{"compound": "amorphous ZrO2 on amorphous Al2O3", "system": "O vacancy (charge 0; 1.8 Å into the amorphous ZrO2 from the interface; nearest its centre are Zr at 2.1 Å, Zr at 2.2 Å and O at 2.3 Å) in a stack", "method": "PBEsol on HSE06 geometries", "remark": "atoms' shifts narrowly missed their lab check; one small model of the interface", "defect-induced initial-state Zr 3d CLS of a single atom at 2.1 Å from the centre of the defect [eV]": -0.27, "defect-induced initial-state Zr 3d CLS of a single atom at 2.2 Å from the centre of the defect [eV]": -0.08, "defect-induced initial-state O 1s CLS of a single atom at 2.3 Å from the centre of the defect [eV]": 0.22, "defect-induced initial-state O 1s CLS of a single atom at 2.4 Å from the centre of the defect [eV]": 0.20, "defect-induced initial-state Zr 3d CLS of a single atom at 2.4 Å from the centre of the defect [eV]": -0.13, "initial-state ΔBE(O 1s) due to the defect (single atom, lower ΔBE of 2 site types 2.5 Å from defect center) [eV]": 0.16}